Simulation summary

HSE06 on r2SCAN geometries gives S_As substitutional defect in the As core of a 60° full dislocation in cubic GaAs (F-43m) (Burgers vector 1/2⟨110⟩, line along ⟨110⟩, glide plane (111), core structure: glide set, with a 5/7 ring and a single period, one defect per 16.0 Å of line) (remark: not checked against measurements) a lowest-formation-energy charge state in the dislocation core, E_F at midgap of 1 e and an equilibrium charge state q in the bulk for E_F = E_VBM + E_g/2 of 1 e.

DD-PBE0 on r2SCAN geometries predicts that Ni interstitial in a-Si3N4 (Fermi level at mid-gap) (remark: not checked against measurements; a learned potential made the glass; the guest binds to a flaw of the glass in some cells) has an equilibrium charge state of 1 e.